DFT results

1. Ta (space group Im-3m), in shear on (110) along [1-11], other stresses relaxed: r2SCAN (remark: the structure may change to another form before the highest stress) shortest Ta–Ta bond length at peak stress among bonds present in the unstrained crystal 2.79 angstrom, d_max(Ta–Ta) at peak stress over the neighbour pairs of the undeformed lattice 3.65 angstrom